Calculated properties

| compound | symmetry | case | functional | remark | ionization energy [eV] | observed |
|---|---|---|---|---|---|---|
| Pb₄TeSSe₂ | P4mm | (110) facet, 12.3 Å thick | PBEsol | - | 4.45 | - |
| Bi₅SbTe₂Se₇ | - | 2D sheet | PBEsol | - | 5.71 | - |
| In₂GaSe₃ | - | 2D sheet | PBE | - | 5.89 | - |
| 6H-CdI2 | P-3m1 | sheet, 4 layers | PBE+D3(BJ) | - | 6.23 | - |
| wurtzite InAs | P6₃mc | (112̄0) facet, 8.7 Å thick | PBE | - | 5.09 | InAs (F-43m): ionisation energy = 5.31 eV (photothreshold) |
| Bi3SbS6 | - | sheet | HSE06@PBE | doubtful | 6.49 | - |
| Si-XII | - | (101̄1) facet, H-terminated 10.4 Å slab | PBEsol | - | 4.31 | - |
| ScInN2 | I41/amd | (001) surface, 4.5 Å film | PBEsol | - | 3.88 | - |